With r2SCAN+rVV10, we obtain for a surface Rh atom (bonded to 9 Rh, and to O of the adsorbate; 0.1 Å above the adsorbate-free surface's top heavy atom; one of 3 alike) beside reacted N2O (split into N2 (on Rh) and O (on Rh)) on pristine Rh(111) (1.01 nm⁻² coverage) (remark: other products may be lower) a minimum Rh–Rh bond length of 2.64 Å, a length of the longest rhodium–rhodium bond of 2.74 Å and a Rh(surface)-O(adsorbate) bond distance of 1.97 Å.